{"formula": "surface reaction H2O(ads) + O(ads) → 2 OH(ads) on Ru(10-15)", "xc": "harmonic transition-state theory on RPBE//rev-vdW-DF2", "remark": "the barrier may be too low, as DFT didn't follow the whole path", "log10 of the forward rate coefficient in s⁻¹ per surface site at 200 °C, for unit coverages of the reactants": 5.1, "log10 of the forward rate coefficient in s⁻¹ per surface site at 300 °C, for unit coverages of the reactants": 6.2, "log10 of the forward rate coefficient in s⁻¹ per surface site at 400 °C, for unit coverages of the reactants": 7.0, "log10 of the site-normalized backward rate constant in s⁻¹ at unit coverages, 300 °C": 3.0}
{"formula": "breakdown of SiH3OH already adsorbed on molybdenum (321) into SiH3* and OH*", "xc": "harmonic transition-state theory on rev-vdW-DF2", "remark": "this method missed its lab check on barriers; it probably has a faster way to split", "log10 of the rate constant of the forward reaction in s⁻¹ at 200 °C": 10.4, "log10 of the rate constant of the forward reaction in s⁻¹ at 300 °C": 10.9, "log10 of the rate constant of the forward reaction in s⁻¹ at 400 °C": 11.2, "log10 of the site-normalized backward rate constant in s⁻¹ at unit coverages, 300 °C": -0.4, "common logarithm of the reaction probability per molecule striking the surface from the gas at 300 °C": 0.0}